With r²SCAN, we obtain for the lanthanum yttrium aluminum oxide LaY3Al4O12 (Pm) a formation enthalpy of -3.61 eV per atom.
With r²SCAN, we obtain for Pr8CoV3O16(AsO4)4 (Cm) a formation enthalpy of -2.74 eV per atom.